Crystal	Case	Functional	Remark	Core-level N 1s binding-energy shift (relative to N bonded to 2 C and Ta in gaseous Ta(NtBu)(NMe2)3) [eV]
OH-terminated α-cristobalite SiO2(101) bearing 4.9 single Si–OH groups per square nanometer	N atom (in C10H29N4Ta; bonded to 2 C and Ta) of reacted Ta(NtBu)(NMe2)3 (turned into C10H29N4Ta (with H2 from the slab, on O)), surface coverage 0.61 nm⁻²	PBEsol ΔSCF on r2SCAN+rVV10 geometries	not checked against measurements; other products may be lower	0.82